DFT results

2H-SnS2 in P-3m1, -2.4% uniaxial strain along [1-100]
functional: PBE+D3(BJ)
average strain perpendicular to the loading direction: 0.684 %

TiMoS2Se2 in P3m1, #156, uniaxial [11-20] strain of +1.5%
functional: PBE+D3(BJ)
average strain perpendicular to the loading direction: -0.329 %

WMoS2Se2 in P-6m2, #187, uniaxial [1-100] strain of +2%
functional: PBE+D3(BJ)
average strain perpendicular to the loading direction: -0.340 %

RuIn3 in P42/mnm, #136, uniaxial [110] strain of +3%
functional: DFT (PBE)
average strain perpendicular to the loading direction: -0.881 %